DFT results

Task: estimate the PBEsol+D3 result for substitutional Rb on the K site in potassium thallium chloride KTlCl2 in #123 (site fraction 1/8).
Answer: substitution energy -0.09 eV

Task: estimate the SG4 result for a (010) slab of hafnium copper germanide Hf2CuGe2 in #12 (d_slab = 7.6 Å).
Answer: density of states N(E) averaged over approximately EF ± 0.2 eV 0.738 states/eV per atom

Q: What does HSE06 give for a (10-10) slab of ScZrIn intermetallic in #194 (d_slab = 17.3 Å) (remark: doubtful: the cells may differ in a second way, such as a distortion that only some of them made, so their differences needn't come from the stated change)?
A: The density of states N(E) averaged over approximately EF ± 0.2 eV is 0.715 states/eV per atom.

Q: What does AM05 give for a neutral Ru-on-Sn antisite in TiRuIrSn in I-4m2 (32-atom cell)?
A: The density of states N(E) averaged over approximately EF ± 0.4 eV is 0.412 states/eV per atom.

Task: estimate the PBEsol result for a (001) slab of AuIn intermetallic in #63 (d_slab = 8.5 Å).
Answer: workfunction 4.50 eV

Q: What does r2SCAN+SOC give for a (110) slab of SrZrPt2 intermetallic in #123 (d_slab = 12.0 Å)?
A: The computed band gap is 0.00 eV.

Task: estimate the r²SCAN result for a (010) film of YPd6Zn5 intermetallic (approximately 12 Å in thickness, {110}-oriented in the parent tetragonal frame, nickel in place of the outermost palladium).
Answer: computed band gap 0.00 eV

Q: What does PBEsol give for a (10-10) slab of Ca3PtGa3Sn2 intermetallic in #189 (d_slab = 6.2 Å)?
A: The workfunction is 3.58 eV.

Q: What does LDA give for the (0001) surface of hcp Ba in P63/mmc (3.6 Å film)?
A: The computed band gap is 0.00 eV.
Experimentally, bulk Ba (bcc, Im-3m) has a band gap of 0 eV (a metal, no gap).

Q: What does r2SCAN+D3(BJ) give for substitutional Bi on the Se site (3-fold site) in scandium selenide ScSe5 in #63 (site fraction 1/30) (remark: doubtful)?
A: The density of states N(E) averaged over approximately EF ± 0.4 eV is 0.185 states/eV per atom.

Task: estimate the PBEsol result for Na2AgI3 in C2/m.
Answer: bulk modulus B0 24 GPa

Q: What does PBEsol give for a (101) slab of MnCo3Al2 intermetallic in #123 (d_slab = 8.0 Å)?
A: The mean nearest-neighbour distance is 2.400 Å, the extent of the slab's atomic coordinates along the surface normal is 7.022 Å and the minimum atomic pair distance r_min is 2.375 Å.

Q: What does r2SCAN+D3(BJ)-ATM give for Cd2ZnSeTe2 in Cmc21?
A: The cell volume per atom is 30.2 Å³/atom.

Task: estimate the r²SCAN result for Sn3Si5C3Ge5 in #6.
Answer: cell parameter a 6.588 Å, b 3.761 Å and unit cell dimension c 12.56 Å

Task: estimate the HISS result for a (11-20) slab of titanium indium nitride Ti2InN in #160 (d_slab = 7.6 Å).
Answer: workfunction 3.42 eV

Task: estimate the HISS result for chalcopyrite CdSiAs2.
Answer: reciprocal of the direction-averaged inverse hole effective mass 0.201 m₀

Task: estimate the PBEsol result for the (100) surface of MgCdZnS3 in Imm2 (7.9 Å film).
Answer: valence band maximum below the vacuum level 6.09 eV

Q: What does PBEsol+D3 give for Cs2SiH6 in P-3m1?
A: The CBM effective mass is 0.40 m₀.

Task: estimate the PBEsol result for Y2ScRh3 intermetallic in #123.
Answer: ΔEf -0.85 eV per atom

Task: estimate the PBEsol result for LuCrO4 in I41/amd.
Answer: ΔEf -2.63 eV per atom

Q: What does rMS-RPBEl give for substitutional In on the Sn site (6-fold site) in CaSn2 intermetallic in #166 (doped with 25% indium)?
A: The density of states N(E) averaged over approximately EF ± 0.4 eV is 0.364 states/eV per atom.

Task: estimate the MACE-MPA-0 (machine-learned potential) result for substitutional Y on the Bi site (site 2 of 2) in GeBi4Te7 in #164 (site fraction 1/16) (remark: doubtful: it includes the strain energy of another functional's geometry).
Answer: substitution energy -2.73 eV

Q: What does r²SCAN give for MgLa2Co2 intermetallic in #71?
A: The ΔEf is 0.10 eV per atom.

Task: estimate the HSE06 result for substitutional Be on the Cu site in chalcopyrite InCuS2 (site fraction 1/8).
Answer: substitution energy 0.46 eV